First-principles data

We ran LAK on r2SCAN geometries on an O atom (bonded to 2 Ga and 1 Zn; 3.72 Å from the defect) at an O vacancy holding two H (charge 0; as two H on metals; the missing O was bonded to 3 Ga; nearest metals Ga at 1.9 Å, Ga at 2.0 Å, Ga at 2.4 Å, Ga at 3.3 Å and Ga at 3.4 Å) in Ga-Zn-O in the amorphous phase (Ga:Zn at. ratio 2:1) (remark: such values missed their lab check; a learned potential made the glass) and found that its quadrupole coupling C_Q of ¹⁷O is 5.99 MHz.
We ran LAK on r2SCAN geometries on an O atom (bonded to 1 In and 2 Ga; 2.68 Å from the defect) at an O vacancy holding two H (charge +2; as one H on metal and a hydroxyl; the missing O was bonded to 2 In and 1 Ga; nearest metals Ga at 1.9 Å, In at 2.1 Å, In at 2.2 Å, Ga at 3.2 Å and Ga at 3.2 Å) in amorphous In-Ga-Zn-O (In:Ga:Zn = 1:3:2) (remark: such values missed their lab check; a learned potential made the glass) and found that its quadrupole coupling C_Q of ¹⁷O is 5.11 MHz.